{"compound": "Pb2TiO4", "space_group": "Imm2, no. 44", "method": "vdW-DF-cx", "calculated electronic band gap [eV]": 1.95}